First-principles data

Within r2SCAN, monoclinic Sr12Si3GeO4 in Pm, no. 6 (-3% [001] uniaxial strain) is found to have a direction-averaged hole mass m_h (harmonic mean) of 0.184 m₀, a strain-induced change in total energy of 6.270 meV/atom and a tension-positive uniaxial stress of -2.616 GPa.
Within OFR2, trigonal KCrS2O8 in P-3, no. 147 (remark: doubtful) is found to have a direction-averaged hole mass m_h (harmonic mean) of 8.317 m₀.